Computed values

Within HSE06 on r2SCAN geometries, an O atom (bonded to 3 Ga; 3.25 Å from the defect) at interstitial H (charge +1; as a hydroxyl; nearest metals Ga at 2.5 Å, Ga at 2.6 Å, Ga at 2.6 Å, Ga at 3.1 Å and Ga at 3.2 Å) in amorphous In-Ga-Zn oxide (In:Ga:Zn = 1:4:1) (remark: such values missed their lab check; a learned potential made the glass) is found to have a quadrupole coupling C_Q of ¹⁷O of 6.46 MHz.
Within HSE06, F on O's site next to La on Zr's site in ZrSiO4 (space group I41/amd) (charge -1, spin 1/2, about Cs symmetry, nucleus: O with 1 Si at 1.60 Å and 2 Zr at 2.14 to 2.21 Å, 2.14 Å from the atom with the most spin) (remark: this charge is never the stable one) is found to have a principal ¹⁷O hyperfine value (smallest in size) of 1.87 MHz, a principal ¹⁷O hyperfine value (middle in size) of 8.90 MHz, a principal ¹⁷O hyperfine value (largest in size) of 9.25 MHz and a core-polarization part of the isotropic ¹⁷O hyperfine coupling of 0.98 MHz.
a V_O–2H complex near the o-Hf0.5Zr0.5O2(100)/a-Al2O3 interface (in the amorphous Al2O3, 0.7 Å away from interface 1) was studied in HSE06 (remark: one site in one model; a lower structure may be missing; not checked against measurements), where its binding energy (positive if bound) relative to 2 separate atoms of interstitial H 5.4 Å into the amorphous Al2O3 (Fermi level at mid-gap of orthorhombic Hf0.5Zr0.5O2) equals -0.90 eV.
iodine-doped 2H-MoTe2 (P63/mmc) at a doping level of 2.6×10²⁰ atoms/cm³ (1% Te-site substitution) (periodically doped bulk layered solid, neutral dopants, cell held at the pristine r2SCAN+rVV10 size and shape, no spin-orbit interaction) was studied in TASK on r2SCAN+rVV10 geometries (remark: the same calculation in HSE06 missed its lab check), where its calculated change in the band gap on doping (between the host-like band edges) equals -0.017 eV.
Within RPBE ΔSCF on r2SCAN+rVV10 geometries, a surface Ta atom (bonded to 5 N, and to F of the adsorbate; 0.7 Å below the adsorbate-free surface's top heavy atom; one of 3 alike) beside intact adsorbed SiF4 on clean c-TaN(100) with a distorted structure (adsorbate coverage of 0.65 per nm²) (remark: its lab check passed, but had no case like this; the thin slab distorts; the surface is metastable, as it has a lower form; partly dissociated, with a bond stretched by over 18%; the slab is probably too thin, so it may be 0.4 eV off) is found to have a core-level Ta 4f7/2 binding-energy shift (relative to the substrate's own line) of -0.01 eV.
Si–Si bond rupture in aqueous medium with F⁻ as the etching species (silicon represented by the cluster Si(OH)3–SiH2OH) (extra explicit waters: 3, etchant: 1 M, mechanism: associative) was studied in r2SCAN-D4/SMD//B3LYP-D4 (remark: this method missed its lab check), where its Gibbs energy of the first intermediate relative to the separated reactants (adduct, 25 °C) equals 14.1 kJ/mol, its Gibbs energy of the second intermediate relative to the separated reactants (with the bond broken and a new group on the center, 25 °C) equals 21.3 kJ/mol and its Gibbs energy of the third transition state relative to the separated reactants (H transfer, 25 °C) equals 15.9 kJ/mol.
Within HISS + one-dimensional multiphonon theory with HSE06 coupling, S on O's site next to Zr on Si's site in α-quartz SiO2 (space group P3221) (net spin 1 μB at charge +1 and 0 μB at charge 0) (remark: it has rearranged away from the named sites; one vibration describes it poorly; depends on where the coupling is taken; such values missed their lab check badly, and real capture can be far faster) is found to have a direct multiphonon capture cross-section at 300 K (hole capture at charge 0) of 1.5e-19 cm².
Substitutional Co on the Si site in 3C-SiC (3C polytype, charge 0, spin 1/2, about Cs symmetry, nucleus: Si with 4 C at 1.87 to 1.89 Å, 3.13 Å from the atom with the most spin, mean of 2 alike) was studied in r2SCAN on HSE06 geometries (remark: the isotropic part lacks core polarization), where its isotropic ²⁹Si hyperfine coupling a equals -19.4 MHz and its axial ²⁹Si hyperfine coupling b (A∥ = a + 2b) equals -1.75 MHz.
SiH2Cl2* dissociating to SiHCl2* + H* on Ni/Si-terminated NiSi(111) at 0.6 iPr-dad/nm² (1.54 nm² cell, iPr-dad: 1,4-diisopropyl-1,4-diazabutadiene) was studied in RPBE//rev-vdW-DF2, where its reverse activation barrier from the separately adsorbed products equals 1.61 eV and its energy of the transition state relative to the gas-phase reactant equals 0.61 eV.
Within optB86b-vdW, a bilayer of ZrSSe (S-Zr-Se from the bottom) midway between AbC AcB and AbC BaC stacking (site letters run upward through the stack, cations lowercase and anions uppercase) (remark: not checked against measurements; sensitive to the choice of valence shells) is found to have an energy relative to AbC AcB stacking of 10.45 meV per unit cell and an interlayer spacing between the facing atomic planes of 3.126 Å.
missing O atom with F added, near the boundary of amorphous Al2O3 on amorphous SiO2 (in the amorphous Al2O3, 0.5 Å away from interface 2) was studied in r2SCAN (remark: one site in one model; includes a wider rearrangement of the stack; not checked against measurements), where its binding energy (positive if bound) relative to a free F atom (charge +1 before and after) equals 7.44 eV.
Within DD-r2SCAN, substitutional Hg on the Sn site in cassiterite (SnO2) (overall spin moment 2 μB when the defect charge is 0, 1 μB when it is -1) (remark: such values missed their lab check) is found to have a vertical emission energy if radiative (electron capture at charge 0) of 1.09 eV, a vertical photoionization energy (electron release from charge -1) of 2.71 eV, a vertical emission energy if radiative (hole capture at charge -1) of 1.28 eV and a vertical photoionization energy (hole release from charge 0) of 2.90 eV.